Calculations on SiH2I2 adsorbed on methylated amorphous SiO2 (a model of SiOCH), with 2.8 Si-CH3 and 1.4 OH per nm² (1.45 nm² cell) with rev-vdW-DF2//r2SCAN+rVV10 (remark: not checked against measurements; one patch of a glass that a learned potential made; the slab may have a lower form) yield a non-dissociative adsorption energy (negative if bound) of -0.56 eV. With ωB97M-V//r2SCAN+rVV10, we obtain for H2 adsorbed on a full inhibitor layer of HCOOH (bound by HCOOH + OH* → CHO2* + H2O; 4.5 per nm²) on amorphous Al₂O₃ with 7.2 OH per 100 Å² of surface (1.11 nm² cell) (remark: r2SCAN+rVV10 missed its lab check on layers' densities and losses; one patch of a glass that a learned potential made; the slab has a lower form) a non-dissociative adsorption energy (negative if bound) of -0.10 eV. With r2SCAN+rVV10, we obtain for (benzene)(1,3-cyclohexadiene)ruthenium adsorbed on amorphous MoO₃ with 4.1 × 10¹⁴ OH/cm² (model of Mo native oxide) (1.46 nm² cell) (remark: not checked against measurements; one patch of a glass that a learned potential made) a non-dissociative adsorption energy (negative if bound) of -1.84 eV. With r2SCAN+rVV10, we obtain for butanal adsorbed on bare Ru(0001) slab (1.01 nm² cell) a non-dissociative adsorption energy (negative if bound) of -1.67 eV. With rev-vdW-DF2//r2SCAN+rVV10, we obtain for trimethoxy(propyl)silane adsorbed on Si(100)-(2×1):H with one H per dimer atom (1.18 nm² cell) (remark: not checked against measurements) a non-dissociative adsorption energy (negative if bound) of -0.50 eV. With optB88-vdW//r2SCAN+rVV10, we obtain for tris(dimethylamino)(methyl)silane adsorbed on clean (100)-oriented TiN surface (1.16 nm² cell) (remark: not checked against measurements) a non-dissociative adsorption energy (negative if bound) of -1.25 eV. With rev-vdW-DF2//r2SCAN+rVV10, we obtain for phenylphosphonic acid adsorbed on amorphous HfO₂ with 6.7 OH per 100 Å² of surface (1.19 nm² cell) (remark: not checked against measurements; one patch of a glass that a learned potential made) a non-dissociative adsorption energy (negative if bound) of -1.86 eV. Calculations on MoOCl4 adsorbed on a full inhibitor layer of bis(dimethylamino)dimethylsilane (bound by SiMe2(NMe2)2 → SiC6H17N2* + ½ H2; 2.0 per nm²), less one molecule per cell, on bare Mo(110) slab (1.54 nm² cell) with r2SCAN+rVV10 (remark: not checked against measurements) yield a non-dissociative adsorption energy (negative if bound) of -6.62 eV. With HSE06-D3(BJ)//r2SCAN+rVV10, we obtain for MoO2Cl2 adsorbed on a full inhibitor layer of acetic acid (bound by AcOH + OH* → C2H3O2* + H2O; 4.1 per nm²), less one molecule per cell, on amorphous TiO₂ with 4.1 OH per 100 Å² of surface (1.46 nm² cell) (remark: not checked against measurements; one patch of a glass that a learned potential made) a non-dissociative adsorption energy (negative if bound) of -1.19 eV. With RPBE//r2SCAN+rVV10, we obtain for H2O adsorbed on a full inhibitor layer of butanal (bound by butanal → C4H7O* + ½ H2; 4.0 per nm²) on bare W(110) (1.48 nm² cell) (remark: r2SCAN+rVV10 missed its lab check on layers' densities and losses) a non-dissociative adsorption energy (negative if bound) of 0.15 eV. With r2SCAN+rVV10, we obtain for RuO4 adsorbed on a full inhibitor layer of acetylacetone (enol) (bound by Hacac + NH2* → C5H7O2* + NH3; 3.4 per nm²) on a-Si₃N₄ surface bearing 4.3 NH₂ groups and 4.3 NH groups per nm² (1.16 nm² cell) (remark: not checked against measurements; one patch of a glass that a learned potential made; the slab has a lower form) a non-dissociative adsorption energy (negative if bound) of -0.49 eV. With r2SCAN+rVV10, we obtain for tricarbonyl(trimethylenemethane)ruthenium adsorbed on a full inhibitor layer of pyridine (bound by pyridine → C5H4N* + ½ H2; 4.7 per nm²) on bare Cu(111) slab (1.48 nm² cell) (remark: not checked against measurements) a non-dissociative adsorption energy (negative if bound) of -0.50 eV. Calculations on bis(cyclopentadienyl)dimethylhafnium adsorbed on Cu₂O(100) model of the Cu native oxide, with 5.6 bridging OH sites per nm² (1.43 nm² cell) with optB88-vdW//r2SCAN+rVV10 (remark: not checked against measurements) yield a non-dissociative adsorption energy (negative if bound) of -0.99 eV. Calculations on H2 adsorbed on a full inhibitor layer of (dimethylamino)trimethylsilane (bound by SiMe3(NMe2) + H* → SiC3H9* + C2H7N; 3.0 per nm²) on hydroxylated monoclinic ZrO2(-111), with 4.5 bridging OH per nm² (1.33 nm² cell) with optB88-vdW//r2SCAN+rVV10 (remark: r2SCAN+rVV10 missed its lab check on layers' densities and losses) yield a non-dissociative adsorption energy (negative if bound) of -0.06 eV. Calculations on HfI4 adsorbed on amorphous WO₃ with 4.1 OH/nm² (model of the native oxide on W) (1.46 nm² cell) with rev-vdW-DF2//r2SCAN+rVV10 (remark: not checked against measurements; one patch of a glass that a learned potential made) yield a non-dissociative adsorption energy (negative if bound) of -1.07 eV.